DFT results

BiSbO<sub>2</sub>Br<sub>2</sub> (space group Imma) by DFT (LDA) (remark: doubtful: it includes the strain energy of another functional's geometry) -> ΔH<sub>mix</sub> relative to BiOBr (P4/nmm) and SbOBr (P4/nmm) -12.57 meV per atom